| Crystal | Space group | Case | Functional | Remark | Activation energy for Ti-vacancy-mediated diffusion at equilibrium under Ti-rich conditions, referenced to the most stable site [eV] | Activation energy for Ti-vacancy-mediated diffusion at equilibrium under Si-rich conditions, referenced to the most stable site [eV] |
|---|---|---|---|---|---|---|
| SiTi | Pnma | Sc impurity, chemical potentials bounded by the elemental phases or spontaneous vacancy formation, competing compounds not considered | PBEsol on r²SCAN geometries | the same calculation in r2SCAN missed its lab check | 6.65 | 4.94 |